r²SCAN predicts that the (11-20) surface of ScHfN (P3m1, #156) (8.0 Å film) has an E_surf of 1.96 J/m².
GGA-PBEsol predicts that the (110) surface of MgCd2Se3 (C2/m) (11.2 Å film) has an E_surf of 0.46 J/m².
PET-OMat-S (machine-learned potential) predicts that the (100) surface of Nb₄W₅ (I4/mmm, #139) (4.8 Å film) has an E_surf of 3.32 J/m².
GGA-PBEsol gives the (010) surface of Pt₃Ni₂Al (Cmmm, #65) (5.8 Å film) an E_surf of 2.26 J/m².
HSE gives the (001) surface of Pd3AsSe (C2/m) (19.2 Å film) (remark: doubtful: it includes the strain energy of another functional's geometry) an E_surf of 0.46 J/m².
vdW-DF-cx gives the (010) surface of MnFe₃Co₂ (Cmmm, #65) (11.9 Å film) (remark: doubtful: it includes the strain energy of another functional's geometry) an E_surf of 3.16 J/m².
BEEF-vdW gives the (100) surface of TaW₅ (C2/m, #12) (9.5 Å film) (remark: doubtful: it includes the strain energy of another functional's geometry) an E_surf of 4.21 J/m².
r²SCAN predicts that the (110) surface of Mo3Cr4 (I4/mmm) (6.3 Å film) has an E_surf of 3.12 J/m².
r²SCAN predicts that the (100) surface of ordered Ga₀.₆Al₀.₄P (Imm2, #44) (7.7 Å film) has an E_surf of 0.96 J/m².
MACE-MPA-0 (machine-learned potential) gives the (100) surface of LaYCrN₄ (P2₁/m, #11) (10.5 Å film) an E_surf of 1.14 J/m².
HSE gives the (010) surface of In4GaPAs4 (Cm) (6.3 Å film) an E_surf of 0.61 J/m².
PET-OMat-S (machine-learned potential) gives the (11-20) surface of Ti₂Ru₄PtAl₃ (R3m, #160) (4.3 Å film) an E_surf of 2.21 J/m².
MACE-MPA-0 (machine-learned potential) gives the (11-20) surface of Co₄NiCu (P3m1, #156) (4.9 Å film) an E_surf of 2.33 J/m².
r2SCAN+SOC gives the (0001) surface of MgAg₃In₃ (R-3, #148) (11.1 Å film) (remark: doubtful: it includes the strain energy of another functional's geometry) an E_surf of 0.91 J/m².
HSEsol gives the (001) surface of Rh5In6 (Immm) (6.8 Å film) (remark: doubtful: it includes the strain energy of another functional's geometry) an E_surf of 1.37 J/m².
GGA-PBEsol gives the (110) surface of Ti₅TaCo₄ (P4/mmm, #123) (8.3 Å film) an E_surf of 2.11 J/m².
MACE-MPA-0 (machine-learned potential) gives the (11-20) surface of CaGeSeO₆ (P312, #149) (7.3 Å film) an E_surf of 0.92 J/m².
PET-MAD-S 1.6 (machine-learned potential) gives the (101) surface of Ag₆Al (I4/mmm, #139) (8.7 Å film) an E_surf of 1.07 J/m².
HSE predicts that the (110) surface of Zr₂Ta₂Rh (I4/mmm, #139) (7.0 Å film) (remark: doubtful: it includes the strain energy of another functional's geometry) has an E_surf of 2.16 J/m².
SevenNet-l3i5 (machine-learned potential) predicts that the (100) surface of HfRhSi (Pnma, #62) (12.9 Å film) has an E_surf of 2.15 J/m².
GGA-PBEsol predicts that the (110) surface of Ti₃TaMn₂ (P4/mmm, #123) (8.4 Å film) has an E_surf of 2.50 J/m².
r2SCAN+SOC gives the (11-20) surface of MgPb₂Sn₂S₅ (R3m, #160) (4.0 Å film) (remark: doubtful: it includes the strain energy of another functional's geometry) an E_surf of 0.11 J/m².
GGA-PBEsol gives the (001) surface of perovskite ScVO₃ (10.0 Å film) an E_surf of 1.62 J/m².
HSE predicts that the (010) surface of ZnSnO3 (Pnc2) (15.6 Å film) has an E_surf of 1.20 J/m².
PET-OMat-S (machine-learned potential) gives the (010) surface of Pb₄SnS₄Se (Imm2, #44) (11.8 Å film) an E_surf of 0.09 J/m².
rev-vdW-DF2 predicts that the (10-10) surface of MgRh₂ (P6₃/mmc, #194) (8.8 Å film) (remark: doubtful: it includes the strain energy of another functional's geometry) has an E_surf of 1.78 J/m².
r2SCAN+SOC gives the (10-11) surface of hexagonal HfB₂ (14.9 Å film) (remark: doubtful: it includes the strain energy of another functional's geometry) an E_surf of 3.05 J/m².
DFT-LDA predicts that the (001) surface of MnSi₂ (I4/mmm, #139) (14.6 Å film) (remark: doubtful: it includes the strain energy of another functional's geometry) has an E_surf of 2.29 J/m².
HISS predicts that the (001) surface of Pt₅Ni₄ (C2/m, #12) (7.6 Å film) (remark: doubtful: it includes the strain energy of another functional's geometry) has an E_surf of 1.91 J/m².
DFT-LDA predicts that the (100) surface of ScTa₂Ru (Immm, #71) (9.5 Å film) (remark: doubtful: it includes the strain energy of another functional's geometry) has an E_surf of 2.81 J/m².
EAM (force field) gives the (10-10) surface of Pt₈Ag (P-31m, #162) (8.3 Å film) an E_surf of 2.48 J/m².
AM05 gives the (11-20) surface of Sc2AuGa3 (P3m1) (10.8 Å film) (remark: doubtful: it includes the strain energy of another functional's geometry) an E_surf of 1.54 J/m².